[r2SCAN+rVV10] amorphous HfO2 with 6.7 OH per nm², reaction O-[C3H9Si]* + Hf(NMe2)4 → O-Hf(NMe2)3* + [C3H9Si]NMe2 (Hf(NMe2)4 = tetrakis(dimethylamido)hafnium) at a full inhibitor layer of (dimethylamino)trimethylsilane (bound by SiMe3(NMe2) + H* → SiC3H9* + C2H7N; 2.5 per nm²), 1.19 nm² cell (remark: an unconfirmed saddle; one patch of a glass that a learned potential made; other bonds change too): r‡(Si–N) for the reacting atoms = 2.31 Å, r‡(Hf–O) for the reacting atoms = 2.24 Å, r‡(Si–O) for the reacting atoms = 1.79 Å, r‡(Hf–N) for the reacting atoms = 2.15 Å
[harmonic transition-state theory on rev-vdW-DF2] AlH2(a) → AlH(a) + H(a) on the Al-terminated (110) face of Al3Ti (remark: this method missed its lab check on barriers): 200 °C forward rate constant, log10(k/s⁻¹) = 10.6, 300 °C forward rate constant, log10(k/s⁻¹) = 11.1, 400 °C forward rate constant, log10(k/s⁻¹) = 11.5, 300 °C reverse rate constant per site at unit coverages, log10(k/s⁻¹) = 11.1
[r²SCAN] 4H-SiC, Si-site As adjacent to a H interstitial defect (As_Si–H_i), 4H polytype, charge 0, Cs symmetry, atom: the defect's H, with 3 Si, 1 As and 3 C as neighbours: on-site force constant along the stiffest axis (all other atoms fixed) = 7.95 eV/Å², middle eigenvalue of the on-site force-constant matrix with all other atoms held fixed = 7.57 eV/Å², on-site force constant along the softest direction (all other atoms fixed) = 7.29 eV/Å², EZP(H) − EZP(D) in the harmonic approximation = 77 meV
[rev-vdW-DF2//r2SCAN+rVV10] SiOCH, modeled as methylated amorphous SiO2 with 2.8 Si-CH3 and 1.4 OH per nm², bis(ethylcyclopentadienyl)ruthenium adsorbed on a full inhibitor layer of pivalic acid (bound by tBuCOOH + OH* → C5H9O2* + H2O; 0.7 per nm²), surface cell area 1.45 nm² (remark: not checked against measurements; one patch of a glass that a learned potential made; the slab may have a lower form): energy change on adsorption of the intact molecule (negative if bound) = -0.69 eV
[RPBE//rev-vdW-DF2] the reaction SiClI* → SiCl* + I* on Si-terminated CoSi2(111) (remark: not checked against measurements): reaction energy for separately adsorbed reactants and products = -0.47 eV
[PBEsol on r2SCAN geometries] initially bare Si(100), with buckled dimers (p(2×2)), then modified (added F: 13.5 per nm²), recoil ejection of SiF3 from the surface, kick along the outward normal to the group SiF3 as a whole, which has 1 Si-Si bond to the surface and whose Si lies 1.24 Å below the highest atom, 1.18 nm² cell at 0 K (remark: the same calculation in r2SCAN missed its lab check on differences between elements' cohesive energies): E_removal (neutral SiF3 to infinite separation, unrelaxed) = 3.03 eV
[rev-vdW-DF2] Ni(iPr-amd)2 adsorbed on Al/Ni-terminated NiAl(110) precovered with 21.9 Ni per nm², 1.64 nm² cell, iPr-amd: N,N'-diisopropylacetamidinate (remark: this method missed its lab check on clean surfaces; it binds differently on the clean surface): adsorption energy penalty vs. the clean surface (positive = weaker binding) = -1.60 eV
[scalar-relativistic r2SCAN] Ca–Sn pair (neutral atoms, isolated), lowest-energy electronic state found: E_HOMO at R = 2 Å = -3.74 eV, E_HOMO at R = 2.2 Å = -3.33 eV, E_HOMO at R = 2.4 Å = -3.75 eV, E_HOMO at R = 2.6 Å = -3.89 eV
[r²SCAN] cation–anion codoped Pca2₁ ZrO2 (La on 6.25% of cation sites, H on 3.12% of anion sites), zero stress, one Zr30La2O62H2 special quasirandom structure (SQS): mean static dielectric constant at fixed strain = 26.0, ε11^S (static, a = long axis) = 22.0, static dielectric constant along b at fixed strain = 27.8, εc at fixed strain (static, polar axis) = 28.3
[PBE0-D3(BJ)//ωB97X-D3(BJ)] gas-phase dissociative ionization e⁻ + Ta(NtBu)(NEtMe) → Ta(NEtMe)⁺ (rearranged) + NtBu + 2 e⁻ (remark: not checked against measurements; a ground state's spin is unsure): thermodynamic threshold energy at 0 K = 12.05 eV
[ωB97M(2)//PBE0-D3(BJ)] the gas-phase reaction Mg(iPr)2 → Mg(iPr) + iPr (remark: not checked against measurements): ΔH_diss(298 K) of the bond = 206.6 kJ mol⁻¹
[HSE06 on r2SCAN geometries] amorphous In-Ga-Zn oxide (In:Ga:Zn = 1:3:2), O atom (bonded to 2 Ga and 1 Zn at 1.84 to 2.03 Å), defect-free, quenched sample 5 (remark: such values missed their lab check; a learned potential made the glass): ¹⁷O NMR quadrupolar coupling parameter C_Q = 3.86 MHz
[r2SCAN ΔSCF on HSE06 geometries] (111)Si/Si3N4 structure, N atom (bonded to 3 Si at 1.67 to 1.74 Å; 4.0 Å into the amorphous Si3N4 from the interface) in a stack (remark: atoms' shifts narrowly missed their lab check; one small model of the interface): N 1s core-electron binding energy shift (ΔCEBE), with the a-Si3N4 interior average set to zero = -0.43 eV
[vdW-DF2] 1,3-dimethylimidazol-2-ylidene adsorbed on bare RuO2(110), associative (non-dissociative) adsorption at 0.85 nm⁻² (remark: the same calculation in r2SCAN+rVV10 missed its lab check): energy of adsorption, negative when adsorption is favorable = -2.55 eV
[r²SCAN] amorphous InGaZnO4 of low density (5.24 g/cm³), In atom (bonded to 4 O; 3.72 Å from the defect) at an O vacancy holding one H (charge +1; as H on metal; the missing O was bonded to 2 In, 1 Ga and 1 Zn; nearest metals Ga at 1.8 Å, Zn at 2.0 Å, In at 2.5 Å, In at 3.1 Å and In at 3.7 Å) (remark: such values missed their lab check, which had only other elements; a learned potential made the glass; the sign means little, as η is near 1): ¹¹⁵In quadrupole coupling C_Q (eQV_zz/h) = -249 MHz, η (EFG) = 0.93
[r²SCAN] interstitial C at the asymmetric 52.2° grain boundary (3 -4 0)/(2 -11 10) (Σ75) in fcc Ir, site ranked 19 of 160 from the most stable by a learned potential, 0.9 solute atoms per nm² (remark: not checked against measurements): segregation energy, E_seg = E(segregated) − E(most stable site in bulk Ir) = -1.45 eV
[r²SCAN] polar orthorhombic (Pca21) Hf0.5Zr0.5O2 with Sc on 6.25% of the cation sites and compensating vacancies on 1.56% of the O sites, (111) film, +1% biaxial strain, Hf15Zr15Sc2O63 SQS cell, single domain, axis 1 = long axis, axis 3 ∥ P (fluorite reference) (remark: not checked against measurements): out-of-plane d33,f of a substrate-clamped film = -0.98 pm/V
[r2SCAN+rVV10] AlN(10-10) with NH2 on every surface Al and H on every surface N, one per atom, reaction N-H* + AlMe2(OiPr) → N-AlMe(OiPr)* + CH4 (first ligand exchange), 0.93 nm² supercell (remark: this method missed its lab check on barriers; a higher saddle may lie on the way; other bonds change too): activation barrier from the adsorbed state = 1.16 eV, transition-state energy relative to the separated reactants = -0.62 eV, Eb,rev referenced to the adsorbed products = 2.07 eV
[B2GP-PLYP-D3(BJ)//ωB97X-D3(BJ)] dissociation of gaseous CoO into Co and O atoms (remark: not checked against measurements; spin-contaminated): BDE at 0 K = 3.36 eV
[rev-vdW-DF2//r2SCAN+rVV10] clean (0001) surface of ruthenium, reaction Ru(chd)(CO)3 → C9H7O3Ru* + H* (by C-H scission; Ru(chd)(CO)3 = tricarbonyl(1,3-cyclohexadiene)ruthenium) at a full inhibitor layer of trimethoxy(propyl)silane (bound by Si(nPr)(OMe)3 → SiC6H15O3* + ½ H2; 1.9 per nm²), surface cell area 1.57 nm² (remark: not checked against measurements; no path to this product was searched; the inhibitors move aside, over an unknown barrier): ΔE, separated reactants → adsorbed products = -0.91 eV
[G0W0@r2SCAN + r2SCAN relaxation energies] BN (space group F-43m), interstitial Cl (remark: a lower state may be missing; not converged with the cell's size; the host's gap may be too narrow; not checked against measurements): charge-state transition level (1−/0) referenced to the VBM = 4.83 eV
[RPBE on rescaled r2SCAN geometries] CuAl2 (space group I4/mcm), free-standing 3.11 nm thick (110) film, 29 atomic layers, both faces Al-terminated and cut 1.35 Å above the next Al layer (remark: not checked against measurements): formation energy per atom relative to the bulk compound at 0 K (chemical potential of excess atoms taken from aluminum metal) = 0.058 eV/atom, 0 K surface excess energy per nominal area with a metallic Al reservoir for off-stoichiometric atoms = 0.96 J m-2
[r2SCAN+rVV10] one Ga atom on free-standing monolayer 1H-MoS2 with one Mo vacancy (remark: this method missed its lab check): binding energy at the most stable site, relative to the free atom (positive = bound) = 5.81 eV, most favourable site energy per Ga atom relative to bulk Ga = -2.78 eV, ΔE at the most stable site, relative to an adatom on the defect-free sheet = -4.39 eV
[GGA-PBEsol] hydroxyl-covered monoclinic ZrO2(-111) with 4.5 bridged OH groups per nm², band of the symmetric Si-C stretch of CH3 bonded to Si (one mode per cell) at the reacting site after the step O-H* + SiMe3(NMe2) → O-SiMe3* + HNMe2, 1.3 nm² surface cell (remark: such values missed their lab check in r2SCAN+rVV10; the product may have lower forms): harmonic frequency = 608 cm⁻¹